We ran rev-vdW-DF2//r²SCAN+rVV10 on the reaction Ru(PhEt)(Et-chd) → Ru(PhEt)* + Et-chd* (Ru(PhEt)(Et-chd) = (1-ethyl-1,4-cyclohexadiene)(ethylbenzene)ruthenium) at a full inhibitor layer of butylphosphonic acid (bound by BuPO3H2 → PC4H10O3* + ½ H2; 5.7 per nm²) on clean (0001) surface of ruthenium (1.57 nm² cell) (remark: not checked against measurements; a surface atom is drawn up, over an unknown barrier; crowded by its periodic images; from a constrained structure, not a true saddle; its electronic state is in doubt; the reference layer relaxed to a lower form) and found that its ΔE‡ (from the adsorbed state) is 7.53 eV.